Simulation summary

crystal	space group	method	result
Ru₂NbIn	P4/mmm	r2SCAN meta-GGA	states at the Fermi level 0.35 per eV per atom
Sc3Hf5As8	R-3m	r2SCAN meta-GGA	states at the Fermi level per eV per atom of its element (Sc 3d) 0.47; states at the Fermi level per eV per atom of its element (Hf 5d) 0.74; states at the Fermi level per eV per atom of its element (As 4s) 0.008; states at the Fermi level per eV per atom of its element (As 4p) 0.10
TlInGeF₆	P3m1	r2SCAN meta-GGA	distance to the next valence band 1.26 eV
Cr₂Ni₅Ir₂	P1̄	r2SCAN meta-GGA	volume 11.9 Å³/atom
PtRhF₆	P1̄	r2SCAN meta-GGA	electron density of states mass 6.0 m_e; effective density of conduction states at 300 K 3.7e+20 per cm³; distance to the next conduction band of its spin 0.15 eV; hole mass 7.1 m_e; hole density of states mass 5.7 m_e; effective density of valence states at 300 K 3.4e+20 per cm³
Cs₂KUS₄	P2/m	r²SCAN+rVV10	electron effective mass 24.00 m_e
Li4CrNbO6	C2	r²SCAN+U	electrons per atom (filled shells, Cr 3d) 4.1; band centre from the valence band top (filled shells, Cr 3d) -2.06 eV; electrons per atom (filled shells, Nb 4d) 2.6; band centre from the valence band top (filled shells, Nb 4d) -4.67 eV; electrons per atom (filled shells, O 2p) 5.1; band centre from the valence band top (filled shells, O 2p) -3.07 eV
MgTa₄Ru₅	P4/mmm	r2SCAN meta-GGA	mean interband ε2 from 800 to 2500 nm 33